Calculated properties

formula, space group, functional, optical absorption per unit volume of a small spherical particle in water between 400 and 700 nm [μm²/μm³], optical absorption per unit volume of a small spherical particle in water between 700 and 1350 nm [μm²/μm³]
ScMgZrPd, P4mm, r2SCAN meta-GGA, 18, 3.9